Simulation summary

We ran r²SCAN+rVV10 on Mg5Ga4Al4 (P-1) and found that its density of states within about 0.4 eV of the Fermi energy is 0.348 states/eV per atom.
When BaCu2Al3 (Cmcm) is calculated with DFT (PBEsol), the density of states within about 0.4 eV of the Fermi energy is 0.291 states/eV per atom.
When Ba3Ta2O7 (I4/mmm) is calculated with DFT (PBEsol), the density of states within about 0.4 eV of the Fermi energy is 0.245 states/eV per atom.
We ran rVV10 on TiNbCAs (P63mc) and found that its density of states within about 0.4 eV of the Fermi energy is 0.319 states/eV per atom.
We ran DFT (PBEsol) on La3BiSe2 (P-3m1) and found that its density of states within about 0.4 eV of the Fermi energy is 0.512 states/eV per atom.
When Zr3NbSe8 (R-3m) is calculated with rev-vdW-DF2, the density of states within about 0.4 eV of the Fermi energy is 0.350 states/eV per atom.
We ran HSEsol on SrAg6Zn6 (C2/m) and found that its density of states within about 0.4 eV of the Fermi energy is 0.279 states/eV per atom.
We ran HISS on the neutral Li interstitial in ordered Sn0.5Ge0.25Si0.25 (P-6m2) (32-atom supercell) and found that its density of states within about 0.4 eV of the Fermi energy is 0.174 states/eV per atom.
When PdPtNi2Si4 (Pm) is calculated with LAK, the density of states within about 0.4 eV of the Fermi energy is 0.297 states/eV per atom.
We ran DFT-LDA on Pt at the Ir position in rutile iridium oxide (on 1 of 8 sublattice sites) and found that its density of states within about 0.4 eV of the Fermi energy is 0.471 states/eV per atom.
We ran DFT (PBEsol) on a neutral Ga antisite on the Au site (site 4 of 4) in MgAu8Ga2 (P-1) (33-atom supercell) and found that its density of states within about 0.4 eV of the Fermi energy is 0.267 states/eV per atom.
We ran BEEF-vdW on MnPtTe4 (P2/m) and found that its density of states within about 0.4 eV of the Fermi energy is 0.537 states/eV per atom, its DOS spin polarization near E_F is -30.73 % and its maximum atom-resolved spin moment is 2.648 Bohr magnetons.